First-principles data

- calcium gallate (CaGa2O4) (#227), neutral interstitial H (H_i), 28-atom supercell, referenced to the pure elements: OFR2 (remark: doubtful: it includes the strain energy of another functional's geometry) energy of formation 1.71 eV
- intermetallic Fe3In (#194), neutral Fe antisite on the In site (Fe_In), 24-atom host supercell, In-rich regime: PET-OMat-S (machine-learned potential) energy of formation 0.83 eV